Simulation summary

formula	method	result
monolayer InOBr stacked on monolayer HfNI	HSE06 with r2SCAN's spin-orbit shift	calculated band gap of the bottom layer 1.37 eV; calculated band gap of the top layer 3.65 eV
L12 ScRh<sub>3</sub>(100)/tetragonal CuBSe<sub>2</sub>(101) junction	r2SCAN+rVV10	minimum interfacial distance 1.98 angstrom; interface dipole Δ -0.0501 eV